LDA predicts that Nb<sub>2</sub>SnSe<sub>6</sub> [C2/m, No. 12] has an electronic density of states near the Fermi level (within about 0.2 eV) of 0.497 states/eV per atom.
r²SCAN gives Co7Ag [P-6m2] an electronic density of states near the Fermi level (within about 0.2 eV) of 0.808 states/eV per atom, a spin polarization P close to the Fermi level of -69.80 % and a maximum local spin moment of 1.881 μ_B.
TPSS predicts that Hf<sub>5</sub>Ru<sub>3</sub> [P4/mmm, No. 123] has an electronic density of states near the Fermi level (within about 0.2 eV) of 0.693 states/eV per atom.
HISS+SOC predicts that Ta<sub>4</sub>Mo<sub>2</sub>C<sub>3</sub> [P3m1, No. 156] (constrained to the Ta<sub>4</sub>Cr<sub>2</sub>C<sub>3</sub> lattice) has an electronic density of states near the Fermi level (within about 0.2 eV) of 0.215 states/eV per atom.
LDA gives NbAg<sub>4</sub> [I4/m, No. 87] an electronic density of states near the Fermi level (within about 0.2 eV) of 1.008 states/eV per atom.
LDA predicts that Au6BBi2 [Fm-3m] (remark: doubtful) has an electronic density of states near the Fermi level (within about 0.2 eV) of 0.388 states/eV per atom.
r²SCAN+D3(BJ) gives HfNbPtS<sub>6</sub> [P3m1, No. 156] (under biaxial strain of -4.5% in the (0001) plane) an electronic density of states near the Fermi level (within about 0.2 eV) of 0.241 states/eV per atom, an E(ε) − E(0) of 56.13 meV atom⁻¹ and an average in-plane normal stress (+ tensile, − compressive) of -10.35 GPa.
HSE06 predicts that PtAgRu<sub>6</sub> [P4/mmm, No. 123] (constrained to the PtAgCu<sub>6</sub> lattice) has an electronic density of states near the Fermi level (within about 0.2 eV) of 0.867 states/eV per atom.